Simulation summary

GaTiSbO₆ in P2₁/c, No. 14
functional: r²SCAN+rVV10
crystal density: 5.84 g/cc
E_compound − E_competing phases: -3 meV atom⁻¹
crystal binding energy relative to isolated atoms: 5.47 eV atom⁻¹

HfIrBe4 in F-43m
functional: r²SCAN
crystal density: 10.38 g/cc
E_compound − E_competing phases: 50 meV atom⁻¹
crystal binding energy relative to isolated atoms: 5.30 eV atom⁻¹
N(E_F): 0.38 per eV per atom